DFT results

BaCu2GaSe4 in I-42m, neutral Ga-on-Se antisite, 32-atom cell by GGA-PBEsol → density of states N(E) averaged over approximately EF ± 0.4 eV 0.290 states/eV per atom
Ru₄Zn₂SnGe in P4/mmm, point defect Ge_Zn (q = 0) (8-fold site), 32-atom supercell, referenced to the pure elements by HSE (remark: doubtful: it includes the strain energy of another functional's geometry) → defect formation enthalpy ΔHf -1.4 eV